Computed values

We ran r2SCAN+rVV10 on Sb3SBr7 in Cm, #8 and found that its Sb–S nearest-neighbor distance is 2.54 Å and its Sb–Br nearest-neighbor distance is 2.59 Å. We ran DFT (r2SCAN) on ScZrAg6 in C2/m, #12 and found that its shortest Ag–Ag bond length is 2.92 Å, its Sc–Ag nearest-neighbor distance is 2.92 Å and its Zr–Ag nearest-neighbor distance is 2.92 Å.